DFT results

formula & symmetry & method & result \\
\hline
NbNi3 & Fmmm & PET-OMAD-S (machine-learned potential) & Voigt–Reuss–Hill shear modulus 98.63 GPa; Hill-averaged Young's modulus 256.1 GPa; stiffness matrix element C11 305.6 GPa; stiffness matrix element C12 176.5 GPa; stiffness matrix element C13 155.7 GPa; stiffness matrix element C33 315.9 GPa \\
Na2YLiI5Br & P1 & PET-OMat-S (machine-learned potential) & Voigt–Reuss–Hill shear modulus 5.89 GPa; Hill-averaged Young's modulus 14.78 GPa; Poisson's ratio from the Hill-averaged bulk and shear moduli 0.256; aggregate compressional wave velocity VP 2.206 km/s; transverse wave speed cT in a polycrystalline solid 1.263 km/s; Debye temperature ΘD from the average sound velocity 123.7 K \\
HgZnSe2 & I-42d & PET-OMAD-S (machine-learned potential) & Voigt–Reuss–Hill shear modulus 20.63 GPa; Hill-averaged Young's modulus 55.14 GPa; stiffness matrix element C11 72.58 GPa; stiffness matrix element C12 48.50 GPa; stiffness matrix element C13 48.15 GPa; stiffness matrix element C33 71.71 GPa \\
TiZr3Hf2N6 & P-62m & SevenNet-l3i5 (machine-learned potential) & Voigt–Reuss–Hill shear modulus 134.1 GPa; Hill-averaged Young's modulus 345.2 GPa; stiffness matrix element C11 450.4 GPa; stiffness matrix element C12 177.7 GPa; stiffness matrix element C13 164.7 GPa; stiffness matrix element C33 515.9 GPa \\
Hf6Ga2C & P4/mmm & MACE-MPA-0 (machine-learned potential) & Voigt–Reuss–Hill shear modulus 72.17 GPa; Hill-averaged Young's modulus 184.4 GPa; stiffness matrix element C11 228.4 GPa; stiffness matrix element C12 99.57 GPa; stiffness matrix element C13 103.8 GPa; stiffness matrix element C33 179.7 GPa \\
Li2BaO2 & P-3m1 & DFT (PBEsol) & Voigt–Reuss–Hill shear modulus 24.15 GPa; Hill-averaged Young's modulus 64.88 GPa; stiffness matrix element C11 85.49 GPa; stiffness matrix element C12 50.14 GPa; stiffness matrix element C13 52.58 GPa \\
Sc2N & R-3m & PET-OMat-S (machine-learned potential) & Voigt–Reuss–Hill shear modulus 44.70 GPa; Hill-averaged Young's modulus 115.3 GPa; E − E(P63mc) 0.52 meV per atom; Poisson's ratio from the Hill-averaged bulk and shear moduli 0.290; aggregate compressional wave velocity VP 6.531 km/s; transverse wave speed cT in a polycrystalline solid 3.550 km/s \\
GaAuYMg & F-43m & DFT (PBEsol) & Voigt–Reuss–Hill shear modulus 29.27 GPa; Hill-averaged Young's modulus 78.41 GPa; stiffness matrix element C11 105.3 GPa; stiffness matrix element C12 69.36 GPa; stiffness matrix element C44 40.56 GPa; Poisson's ratio from the Hill-averaged bulk and shear moduli 0.339 \\